DFT results

r²SCAN gives germanium alloyed with 15% silicon and grown at 575 °C with 10^19.8 gallium atoms per cubic centimeter (remark: in holes, at the solubility limit) a log10 of the doping limit per cm³ of 20.67.